Calculated properties

Compound; Space group; System; lab value; Theory; Remark; Result
Ca2Rh3Zn; R-3m; -; -; r²SCAN+SOC; -; density of states within about 0.4 eV of the Fermi level 0.787 states/eV per atom
Y4RhNi; C2/c; (0 1 0) facet, 13.1 Å thick; -; r2SCAN meta-GGA; -; "mean distance to the nearest neighbour 2.742 Å; distance between the film's outermost nuclei 11.32 Å; shortest distance between two atoms 2.648 Å"
Ir4CuAl5; P4/mmm; -; -; PET-MAD-S 1.6 (machine-learned potential); -; "elastic constant C44 126.9 GPa; Poisson's ratio (Hill average) 0.284; longitudinal speed of sound in a polycrystal 4.992 km/s; transverse speed of sound in a polycrystal 2.744 km/s; elastic Debye temperature 383.6 K"
Sc2In3AlN6; P31m; -; -; MACE-MPA-0 (machine-learned potential); -; bulk modulus 122 GPa
Sc2NS; P63/mmc; (11-20) surface, 8.3 Å film; -; r2SCAN meta-GGA; -; surface energy 1.67 J/m2
hexagonal WC; P-6m2; Si replacing C (SiC), 25% Si doping; -; GGA-PBEsol; -; density of states within about 0.4 eV of the Fermi level 0.252 states/eV per atom
CaPb3Ge2O8; C2; -; -; SevenNet-0 (machine-learned potential); -; volume 16.1 Å³/atom
Ba4SnP; P4/mmm; (1 0 1) facet, 18.2 Å thick; -; r2SCAN meta-GGA; -; surface energy 0.35 J/m2
SiSO; I212121; -; -; MACE-MPA-0 (machine-learned potential); -; energy of formation -1.68 eV/atom
Ti4Ta3NbTe4; I4mm; -; -; rev-vdW-DF2; -; "density of states within about 0.4 eV of the Fermi level 0.736 states/eV per atom; energy of mixing from TiNbTe and TiTaTe in the P4/nmm structure -0.235 meV/atom"
KMg4Sb3; P4/mmm; -; -; r2SCAN meta-GGA; -; "lattice constant a 4.698 Å; lattice constant c 11.13 Å"
Hf2As; P4/nmm; -; -; DFT-LDA; -; volume 18.2 Å³/atom
Co5Ni3Si4; Pm; neutral missing Si atom (VSi) (site 4 of 4), calculated in a cell of 24 atoms; -; r²SCAN+rVV10; -; "density of states within about 0.4 eV of the Fermi level 0.592 states/eV per atom; spin polarisation near the Fermi level -39.09 %; net spin moment of the cell 11.05 μB; largest spin moment on one atom 1.420 μB"
AuGa; Pnma; (1 1 0) facet, 4.7 Å thick; -; r2SCAN meta-GGA; -; work function 4.53 eV
YRhAl4Ge2; R-3m; neutral Al antisite on the Ge site (AlGe), pure-element reservoirs, 32-atom supercell; -; PET-OMAD-S (machine-learned potential); -; defect formation energy 1.42 eV
Ca4IrCu; C2/c; (0 0 1) facet, 10.6 Å thick; -; optB88-vdW; -; work function 2.67 eV
α-SnS; Pnma; -; band gap = 1.08 eV (300 K, optical absorption); r²SCAN+SOC; -; "calculated widest gap near the Fermi level 1.133 eV; calculated gap between filled and empty levels 1.133 eV"
Hf2RuRh; P4/mmm; (1 1 0) facet, 4.5 Å thick; -; DFT-LDA; -; work function 4.31 eV
Ba2OsBiO6; R-3; S substituting for O, 1 in 18; -; r2SCAN meta-GGA; "not the ground state; doubtful: two programs disagree under PBEsol"; net spin moment of the cell 9 μB
Ni6Zn2Ge; P-62m; -; -; HSE06 hybrid DFT; -; density of states within about 0.4 eV of the Fermi level 0.443 states/eV per atom
BiSb3S2Te4; Pm; -; -; DFT-LDA; doubtful: it includes the strain energy of another functional's geometry; energy of formation -0.19 eV/atom
Pt3Cu5; Cmmm; -; -; EV93; -; density of states within about 0.4 eV of the Fermi level 0.692 states/eV per atom
Cd4ZnS4Se; R3m; (11-20) surface, 8.2 Å film; -; r²SCAN+D4; -; surface energy 0.53 J/m2
Fe2Co; I4/mmm; -; -; LDA+SOC; -; "density of states within about 0.2 eV of the Fermi level 0.685 states/eV per atom; largest spin moment on one atom 2.549 μB; largest orbital moment on one atom, in size 0.076 μB"
Cd4S3Se; Pmn21; (110) surface, 10.9 Å film; -; vdW-DF2; doubtful: it includes the strain energy of another functional's geometry; surface energy 0.40 J/m2
P4Se3S3; P21; -; -; r²SCAN+D3(BJ); -; calculated band gap 2.22 eV
Au2Sn2Sb; Cmc21; Cd replacing Sn (CdSn) (next to 3 Au and 1 Sb), 1 of 12 replaced; -; r2SCAN meta-GGA; -; substitution energy -0.31 eV
NaLaHf2O6; Imm2; Nb replacing Hf (NbHf), 1 of 8 replaced; -; r2SCAN meta-GGA; -; "net spin moment of the cell 1 μB; largest spin moment on one atom 0.465 μB"
SrY2S3; P-3m1; (11-20) facet, 7.9 Å thick; -; r²SCAN+SOC; -; density of states within about 0.2 eV of the Fermi level 0.498 states/eV per atom
ZrMn6AlIn3Sn2; P-6m2; -; -; PBEsol+DMFT; -; calculated band gap 0.00 eV
HfZr4CN4; Imm2; (0 1 0) facet, 4.6 Å thick; -; HSE06 hybrid DFT; -; work function 2.57 eV
Pb3SeTe2; Immm; -; -; r2SCAN meta-GGA; -; calculated smallest direct gap 0.855 eV